With DFT-r2SCAN, we obtain for C migration by the interstitial mechanism in Nb2N (P-31m) (at rest C takes a site of N and pushes that atom out) (remark: not checked against measurements; the lowest interstitial has a host atom off its site, which may take a high barrier to reach; in the undisturbed crystal it would dissolve less, bind to vacancies more strongly and perhaps move faster; reaching this path from the most stable site may cost more) a migration energy E_m within the (001) plane excluding ZPE of 3.09 eV and a zero-point-corrected activation energy for migration in the (001) plane of 3.06 eV.
Calculations on N hopping between interstitial positions in MoP (molybdenum phosphide) (P6̄m2) with r2SCAN+rVV10 on rescaled r2SCAN geometries (remark: not checked against measurements) yield a migration energy E_m within the (001) plane excluding ZPE of 2.25 eV and a ZPE-corrected (001) in-plane migration barrier (ZPE from r2SCAN) of 2.21 eV.
With PBEsol on rescaled r2SCAN geometries, we obtain for N migration by the interstitial mechanism in TiB2 (P6/mmm) (remark: not checked against measurements; one hop wasn't confirmed by a DFT saddle, so a barrier may be higher; reaching this path from the most stable site may cost more) a migration energy E_m within the (001) plane excluding ZPE of 0.51 eV and a ZPE-corrected (001) in-plane migration barrier (ZPE from r2SCAN) of 0.48 eV.
Calculations on B hopping between interstitial positions in Ru₂Al₃ (I4/mmm) with PBEsol on rescaled r2SCAN geometries (remark: not checked against measurements) yield a migration energy E_m within the (001) plane excluding ZPE of 1.81 eV and a ZPE-corrected (001) in-plane migration barrier (ZPE from r2SCAN) of 1.78 eV.